Simulation summary

An Al atom (bonded to 3 O at 1.78 to 1.79 Å and 2 F at 1.88 to 1.92 Å; bonded to the added F; 3.6 Å into the amorphous Al2O3 from the interface) at an O vacancy with added 2 F (charge 0; 2.3 Å into the amorphous Al2O3 from the interface) in a stack of Al2O3 on InGaZnO4 (both amorphous) was studied in r2SCAN ΔSCF on HSE06 geometries (remark: atoms' shifts narrowly missed their lab check; one small model of the interface; the frozen core made Al's shifts 12% off in test molecules), where its core-level Al 2p binding-energy shift (relative to the same atom without the defect) equals 1.03 eV.